First-principles data

Formula & System & Functional & Remark & Result \\
\hline
further H atom added to Ru(0001) with an existing H coverage of 9.8 atoms nm⁻² & periodic surface cell of 1.02 square nanometres & rev-vdW-DF2 & this method missed its lab check on clean surfaces & E$_{form}$ (ref. H$_{2}$(g)) -0.53 eV; ΔΔE_ads vs. clean surface (positive = weaker binding) 0.09 eV \\
SiH$_{2}$I adsorbed on the F-precovered (14.5 nm⁻²), Si-terminated (112) surface of tetragonal MoSi$_{2}$ & periodic surface cell of 1.24 square nanometres & rev-vdW-DF2 & this method missed its lab check on clean surfaces; the surface itself rearranges; the layer rearranges into a higher form than its reference, and a lower one may exist; the layer has a lower arrangement that the search missed; may include a further rebuilding of the surface & formation energy w.r.t. SiH$_{4}$(g) + HI(g) + H$_{2}$(g) -0.71 eV; ΔΔE_ads vs. clean surface (positive = weaker binding) 1.00 eV \\
F interstitial in amorphous In-Ga-Zn-O (In:Ga:Zn = 4:1:1) & site where it relaxes to a fluoride ion in the -1 charge state, F coordinated to two Zn (2.02, 2.14 Å) and one In (2.26 Å), Fermi level at the CBM, referenced to ½F$_{2}$ & HISS & a learned potential made the glass; not checked against measurements; one site in one model; includes a lasting rearrangement of the glass & E^f (q = -1) -3.93 eV \\
W vacancy near the amorphous Al$_{2}$O$_{3}$/monolayer WSe$_{2}$ interface & 3.2 Å into the monolayer WSe2 from interface 2, at a site bonded to 6 Se, Fermi level at the VBM of monolayer WSe2, against bcc W & r²SCAN+rVV10 & one site in one model; the carrier is trapped on other atoms nearby; not checked against measurements & defect formation energy E$_{f}$ for q = -1 5.78 eV; defect formation energy E$_{f}$ for q = -2 6.65 eV \\
SiH$_{3}$/NbSi$_{2}$(10$\bar{1}$2) (Si termination, CH$_{3}$ precoverage 7.8 nm⁻²) & periodic surface cell of 1.53 square nanometres & rev-vdW-DF2 & this method missed its lab check on clean surfaces; the surface itself rearranges; the layer rearranges into a higher form than its reference, and a lower one may exist; may include a further rebuilding of the surface & ΔE$_{f}$ [SiH$_{4}$(g)/H$_{2}$(g) reference] -0.39 eV; ΔΔE_ads vs. clean surface (positive = weaker binding) 0.52 eV \\
interstitial H atom near the interface of a GeO$_{2}$ layer on Ge(110) & 5.6 Å into the amorphous GeO2 from interface 2, bonded to 1 O at charge +1, bonded to 1 O at charge -1, Fermi level at the VBM of Ge, against H2 molecules & HISS & one site in one model; not checked against measurements & defect formation energy E$_{f}$ for q = +1 -0.09 eV \\
interstitial H in amorphous In-La oxide (In:La = 5:1) & mean over sites, Fermi level at the conduction band minimum, against ½H2 & DD-PBE0 & a learned potential made the glass; not checked against measurements & E^f (q = +1) -0.50 eV; ΔE$_{f}$ for q = -1, considering only hydridic H for q = -1 0.89 eV \\
interstitial hydrogen in amorphous gallium tin oxide (Ga:Sn = 1:1) & averaged over sites, E$_{F}$ = CBM, ½H$_{2}$ reference & HISS & a learned potential made the glass; not checked against measurements & E^f (q = +1) -0.59 eV; ΔE$_{f}$ for q = -1, considering only hydridic H for q = -1 0.73 eV \\
CH3O adsorbed on Ir(211) precovered with 9.1 CO per nm² & 1.09 nm² cell & optB88-vdW//rev-vdW-DF2 & the same calculation in rev-vdW-DF2 missed its lab check on clean surfaces & formation energy w.r.t. CH$_{4}$(g) + H$_{2}$O(g) + H$_{2}$(g) 1.33 eV; ΔΔE_ads vs. clean surface (positive = weaker binding) 1.15 eV \\
AlH adsorbed on Al-terminated D023-ZrAl3(110) & - & RPBE//rev-vdW-DF2 & the same calculation in rev-vdW-DF2 missed its lab check & formation energy referenced to solid aluminum and H$_{2}$ gas 0.01 eV \\
Al_Si near the SiO$_{2}$/Al$_{0.25}$Ga$_{0.75}$N heterointerface on the polar faces & 2.4 Å into the amorphous SiO2 from interface 1, the metal face, (0001), of Al0.25Ga0.75N against SiO2, at a site bonded to 4 O, Fermi level at the VBM of Al0.25Ga0.75N, against fcc Al and Si & HSE06 & one site in one model; a hybrid's energy for a metal is a doubtful reference; not checked against measurements & defect formation energy E$_{f}$ for q = +1 2.31 eV; defect formation energy E$_{f}$ for q = 0 2.40 eV; defect formation energy E$_{f}$ for q = -1 2.67 eV \\
Al on Ga's site near the interface of amorphous Al2O3 on amorphous InGaZnO4 & 2.2 Å into the amorphous InGaZnO4 from interface 1, at a site bonded to 5 O, Fermi level at the VBM of amorphous InGaZnO4, against fcc Al and α-Ga & HISS & one site in one model; includes a wider rearrangement of the stack; a hybrid's energy for a metal is a doubtful reference; not checked against measurements & defect formation energy E$_{f}$ for q = +2 -6.87 eV; defect formation energy E$_{f}$ for q = +1 -4.45 eV \\
CHCHO adsorbed on Rh(100) & - & optB88-vdW//rev-vdW-DF2 & the same calculation in rev-vdW-DF2 missed its lab check & formation energy w.r.t. CH$_{4}$(g) + H$_{2}$O(g) + H$_{2}$(g) 1.74 eV \\
atomic Cu adsorbed on Al-terminated θ-CuAl2(001) precovered with 6.2 C2H5 per nm² & 1.46 nm² cell & RPBE//rev-vdW-DF2 & the same calculation in rev-vdW-DF2 missed its lab check on clean surfaces; the surface itself rearranges; the layer rearranges into a lower form than its reference; an adsorbed atom has sunk below the surface & formation energy relative to Cu(s) -0.06 eV; ΔΔE_ads vs. clean surface (positive = weaker binding) -0.39 eV \\
interstitial O$_{2}$ in a-InGaZnO with In:Ga:Zn = 2:1:2 & void-adjacent site where it sits as triplet O$_{2}$ in charge state 0, neither O bonded to a metal, E$_{F}$ at the CBM, relative to O$_{2}$ gas & r2SCAN & a learned potential made the glass; not checked against measurements, and a related check on crystals missed; without dispersion; one site in one model; includes a lasting rearrangement of the glass & E^f (q = 0) 0.82 eV \\
interstitial F in amorphous In-Ga-Zn oxide (In:Ga:Zn = 2:2:1) & at a site where it rests at charge -1 as a fluoride ion, with F bonded to In at 2.19 Å, In at 2.23 Å, In at 2.46 Å, Fermi level at the conduction band minimum, against ½F2 & HISS & a learned potential made the glass; not checked against measurements; one site in one model & E^f (q = -1) -3.95 eV \\
extra B atom at an interstitial site near the amorphous Al$_{2}$O$_{3}$/amorphous InGa$_{3}$Zn$_{2}$O$_{8}$ interface & 1.4 Å into the amorphous InGa3Zn2O8 from interface 2, bonded to 4 O at charge +3, bonded to 1 Ga + 2 O at charge +1, Fermi level at the VBM of amorphous InGa3Zn2O8, against α-rhombohedral B & HSE06 & one site in one model; includes a wider rearrangement of the stack; not converged with the cell's size; an unsure charge correction; its depth differs with its charge; not checked against measurements & defect formation energy E$_{f}$ for q = +3 -10.61 eV \\
WCl adsorbed on the I-precovered (4.8 nm⁻²), Si-terminated (112) surface of tetragonal WSi$_{2}$ & periodic surface cell of 1.24 square nanometres & r²SCAN+rVV10//rev-vdW-DF2 & the same calculation in rev-vdW-DF2 missed its lab check on clean surfaces & formation energy, ΔE$_{form}$, using solid W, HCl gas and H$_{2}$ gas as references -0.38 eV; ΔΔE_ads vs. clean surface (positive = weaker binding) 0.77 eV \\
a Ge vacancy near the interface of SiO2 on relaxed Si0.25Ge0.75(001) & 3.3 Å into the Si0.25Ge0.75 from interface 2, at a site bonded to 3 Ge + 1 Si, Fermi level at the VBM of Si0.25Ge0.75, against Ge & r2SCAN & one site in one model; the defect moves or rebonds away from this site; its rebonding leaves an atom further out short of a bond; not converged with the cell's size; not checked against measurements & defect formation energy E$_{f}$ for q = -4 4.71 eV \\
Hf(MeCp)2(NH2) adsorbed on Hf/N-terminated HfN(100) & - & r²SCAN+rVV10//rev-vdW-DF2 & the same calculation in rev-vdW-DF2 missed its lab check & ΔE$_{f}$ [Hf(s), CH$_{4}$(g), NH$_{3}$(g), H$_{2}$(g) reference] 9.32 eV \\
extra O atom at an interstitial site near the amorphous HfO$_{2}$/amorphous InGaZn$_{4}$O$_{7}$ interface & z = 0.5 Å into a-InGaZn$_{4}$O$_{7}$ (z = 0 at interface 1), nearest bonded atoms 2 O at q = +2, 2 Hf and 1 Zn at q = -2, ε$_{F}$ = ε$_{VBM}$ of a-InGaZn$_{4}$O$_{7}$, μ set by molecular O$_{2}$ & HISS & one site in one model; the defect moves or rebonds away from this site; not checked against measurements & defect formation energy E$_{f}$ for q = 0 0.36 eV; defect formation energy E$_{f}$ for q = -1 3.24 eV \\
CH$_{3}$O* on N(CH$_{3}$)$_{2}$-precovered Mo(110), 4.5 N(CH$_{3}$)$_{2}$ nm⁻² & periodic surface cell of 1.12 square nanometres & r²SCAN+rVV10//rev-vdW-DF2 & the same calculation in rev-vdW-DF2 missed its lab check on clean surfaces; the layer rearranges into a higher form than its reference, and a lower one may exist & formation energy w.r.t. CH$_{4}$(g) + H$_{2}$O(g) + H$_{2}$(g) -0.12 eV; ΔΔE_ads vs. clean surface (positive = weaker binding) 0.45 eV \\
Si vacancy near the interface of Hf$_{0.5}$Zr$_{0.5}$O$_{2}$/SiO$_{2}$ on (001)-oriented Si & SiO$_{2}$ on the upper Si(001) face, interface 1, 1.7 Å into the Si, site with 4 Si bonds, E$_{F}$ = E$_{VBM}$(Si), μ from Si & r2SCAN & one site in one model; includes a wider rearrangement of the stack; not checked against measurements & defect formation energy E$_{f}$ for q = 0 2.93 eV; defect formation energy E$_{f}$ for q = -1 3.97 eV \\
N on O's site in amorphous Ga-Zn oxide (Ga:Zn = 1:1) & at an O site originally bonded to Ga at 1.85 Å, Ga at 1.86 Å, Ga at 1.87 Å, Fermi level at the conduction band minimum, against ½N2 and ½O2 & r2SCAN & a learned potential made the glass; not checked against measurements, and a related check on crystals missed; one site in one model & E^f (q = +1) 6.01 eV; E^f (q = -1) 3.78 eV \\